Simulation summary

When the (C$_{\mathrm{O}}$–W$_{\mathrm{Hf}}$) defect complex in ordered Hf$_{0.5}$Zr$_{0.5}$O$_2$ (#7) (polar orthorhombic phase, Hf and Zr in alternate (001) planes, charge -1, spin 1/2, on the O site with 1 Hf and 2 Zr at a mean 2.11 Å, about C1 symmetry, nucleus: Zr with 7 O at 2.04 to 2.24 Å, 3.41 Å from the atom with the most spin) is calculated with PBEsol on HSE06 geometries (remark: hardly checked against measurements for such a metal; the isotropic part is numerically unsure by about 3 MHz; the isotropic part lacks core polarization), the ⁹¹Zr Fermi contact term A$_{iso}$ is -17.1 MHz. When the (Ca$_{\mathrm{Zr}}$–N$_{\mathrm{O}}$) defect complex in monoclinic ZrO$_2$ (charge +2, spin 1/2, on the O site with 3 Zr at a mean 2.09 Å, about C1 symmetry, nucleus: Zr with 7 O at 2.04 to 2.49 Å, 3.41 Å from the atom with the most spin) is calculated with DD-PBE0 on HSE06 geometries (remark: the isotropic part is numerically unsure by about 3 MHz; the isotropic part lacks core polarization), the ⁹¹Zr Fermi contact term A$_{iso}$ is -7.03 MHz.